Computed values

r²SCAN ΔSCF on r²SCAN+rVV10 geometries gives a surface Zn atom (bonded to 3 O, and to N of the adsorbate; 1.3 Å below the adsorbate-free surface's top heavy atom) beside reacted trisilylamine (split into H8NSi3 (on O and Zn) and H (on Zn)) on hydroxylated w-ZnO(0001) with a bridging OH coverage of 5.6 nm⁻² (surface coverage 0.92 nm⁻²) (remark: its lab check passed, but had no case like this; the slab has an unscreened polarization field; the slab's own field lowers the top's lines by roughly 0.2 eV against the substrate's; other products may be lower) a Zn 2p3/2 CLS relative to the substrate component of 0.42 eV and an initial-state term of ΔEB(Zn 2p3/2) relative to the substrate line of 0.42 eV.